DFT results

According to r²SCAN, a Zn atom (bonded to 4 O; 3.67 Å from the defect) at interstitial H (charge +1; as a hydroxyl; nearest metals Zn at 2.3 Å, In at 2.6 Å, In at 2.7 Å, In at 2.7 Å and In at 2.8 Å) in amorphous oxide of In and Zn in the atomic ratio 2:1 (remark: not checked against measurements; a learned potential made the glass; the structure isn't a minimum in HSE06; without the cell's charged background, about 0.2 eV higher per unit of positive charge; with the core hole its sign may differ) has a Zn 1s binding energy shift in the initial-state approximation, relative to the Zn mean in the pristine film of 0.21 eV and a defect-induced initial-state shift in the Zn 1s binding energy of the same atom of 0.19 eV.
At the r²SCAN level, a Zn atom (bonded to 4 O; 2.70 Å from the defect) at an O vacancy (charge 0; the missing O was bonded to 4 Zn; nearest metals Zn at 1.6 Å, Zn at 1.8 Å, Zn at 1.8 Å, Zn at 2.2 Å and Zn at 2.7 Å) in amorphous oxide of In and Zn in the atomic ratio 1:5 (remark: not checked against measurements; a learned potential made the glass; it may ionize in a larger cell; with the core hole its sign may differ) shows a Zn 1s binding energy shift in the initial-state approximation, relative to the Zn mean in the pristine film of -0.24 eV and a defect-induced initial-state shift in the Zn 1s binding energy of the same atom of 0.01 eV.
According to r²SCAN, a Zn atom (bonded to 4 O; 2.89 Å from the defect) at interstitial H (charge -1; as a hydroxyl; nearest metals In at 2.6 Å, Zn at 2.6 Å, In at 2.6 Å, In at 2.9 Å and Zn at 2.9 Å) in amorphous oxide of In and Zn in the atomic ratio 1:1 (remark: not checked against measurements; a learned potential made the glass; metals trap two of the electrons, and in HSE06 such forms are almost never as stable as charge +1; includes a lasting rearrangement of the glass; without the cell's charged background, about 0.2 eV higher per unit of positive charge; with the core hole its sign may differ) has a Zn 1s binding energy shift in the initial-state approximation, relative to the Zn mean in the pristine film of -0.15 eV and a defect-induced initial-state shift in the Zn 1s binding energy of the same atom of -0.27 eV.
According to r²SCAN, a Zn atom (bonded to 5 O; 2.96 Å from the defect) at interstitial H (charge +1; as a hydroxyl; nearest metals Ga at 2.3 Å, In at 2.5 Å, Ga at 2.8 Å, In at 2.9 Å and Zn at 3.0 Å) in amorphous In-Ga-Zn oxide (In:Ga:Zn = 5:1:3) (remark: not checked against measurements; a learned potential made the glass; includes a lasting rearrangement of the glass; without the cell's charged background, about 0.2 eV higher per unit of positive charge; with the core hole its sign may differ) has a Zn 1s binding energy shift in the initial-state approximation, relative to the Zn mean in the pristine film of 0.13 eV and a defect-induced initial-state shift in the Zn 1s binding energy of the same atom of 0.10 eV.
According to r²SCAN, a Zn atom (neighbours O at 1.84, 1.85 and 1.96 Å; nearest metal In at 3.03 Å; 2.2 Å from the defect) at an O vacancy (charge +2; the missing O was bonded to 1 Ga and 3 Zn; nearest metals Zn at 2.2 Å, Ga at 2.2 Å, Zn at 2.2 Å, Zn at 2.6 Å and Ga at 3.2 Å) in a-In–Ga–Zn–O with cation ratio In:Ga:Zn = 2:1:3 (remark: not checked against measurements; a learned potential made the glass; includes a lasting rearrangement of the glass; without the cell's charged background, about 0.2 eV higher per unit of positive charge; with the core hole its sign may differ) has a Zn 1s binding energy shift in the initial-state approximation, relative to the Zn mean in the pristine film of 0.72 eV and a defect-induced initial-state shift in the Zn 1s binding energy of the same atom of 1.01 eV.
At the r²SCAN level, a Zn atom (bonded to 4 O; 3.74 Å from the defect) at interstitial H (charge -1; as a hydroxyl; nearest metals Zn at 2.4 Å, Zn at 2.4 Å, Zn at 2.6 Å, Zn at 2.7 Å and Zn at 3.2 Å) in amorphous oxide of Ga and Zn in the atomic ratio 1:1 (remark: not checked against measurements; a learned potential made the glass; metals trap two of the electrons; includes a lasting rearrangement of the glass; without the cell's charged background, about 0.2 eV higher per unit of positive charge; with the core hole its sign may differ) shows a Zn 1s binding energy shift in the initial-state approximation, relative to the Zn mean in the pristine film of -0.30 eV and a defect-induced initial-state shift in the Zn 1s binding energy of the same atom of 0.27 eV.
According to r²SCAN, a Zn atom (bonded to 5 O; 3.17 Å from the defect) at an O vacancy holding one H (charge +1; as H on metal; the missing O was bonded to 1 In and 3 Zn; nearest metals Zn at 1.7 Å, Zn at 2.2 Å, In at 2.2 Å, Zn at 2.5 Å and Zn at 3.2 Å) in amorphous oxide of In and Zn in the atomic ratio 1:3 (remark: not checked against measurements; a learned potential made the glass; without the cell's charged background, about 0.2 eV higher per unit of positive charge; with the core hole its sign may differ) has a Zn 1s binding energy shift in the initial-state approximation, relative to the Zn mean in the pristine film of -0.13 eV and a defect-induced initial-state shift in the Zn 1s binding energy of the same atom of 0.06 eV.
At the r²SCAN level, a Zn atom (with a share of the trapped electrons; neighbours O at 1.92, 2.06 and 2.15 Å; nearest metal Zn at 2.45 Å; 2.76 Å from the defect) at interstitial H (charge -1; as a hydroxyl; nearest metals Zn at 2.5 Å, Zn at 2.6 Å, Zn at 2.7 Å, Zn at 2.8 Å and Zn at 2.9 Å) in amorphous oxide of Ga and Zn in the atomic ratio 1:5 (remark: not checked against measurements; a learned potential made the glass; metals trap two of the electrons, and in HSE06 such forms are almost never as stable as charge +1; includes a lasting rearrangement of the glass; without the cell's charged background, about 0.2 eV higher per unit of positive charge; with the core hole its sign may differ) shows a Zn 1s binding energy shift in the initial-state approximation, relative to the Zn mean in the pristine film of 0.95 eV and a defect-induced initial-state shift in the Zn 1s binding energy of the same atom of 0.91 eV.
At the r²SCAN level, a Zn atom (bonded to 4 O; 3.55 Å from the defect) at two interstitial H from a split H2 (charge 0; as one H on metal and a hydroxyl; the metals nearest to either H are Zn at 1.6 Å, Zn at 2.4 Å, Zn at 2.4 Å, Zn at 2.5 Å and In at 2.6 Å) in amorphous In-Zn oxide (In:Zn = 1:2) (remark: not checked against measurements; a learned potential made the glass; with the core hole its sign may differ) shows a Zn 1s binding energy shift in the initial-state approximation, relative to the Zn mean in the pristine film of 0.01 eV and a defect-induced initial-state shift in the Zn 1s binding energy of the same atom of -0.07 eV.